Computed values

## Al5NP4 [Imm2, No. 44], +1.6% strain applied along the [010] axis
PBE+D3(BJ) results
average electron effective mass: 0.45 m_e

## SbO2 [I41/amd, No. 141]
LAK results
DOS near EF (about ±0.2 eV): 0.205 states/eV per atom
structural energy difference relative to the C2/c form: 350.7 meV atom⁻¹

## GeBi3SbS7 [P3m1, No. 156]
rVV10 results
lowest Γ-point phonon frequency excluding acoustic modes (imaginary reported as negative): -36.19 cm-1

## CuAgTa2O6 [R32, No. 155]
GGA-PBE results
average electron effective mass: 0.60 m_e